## Ta3NbC4 in Fmmm, orthorhombic
AM05 results
density of states N(E) averaged over approximately E_F ± 0.4 eV: 0.319 states/eV per atom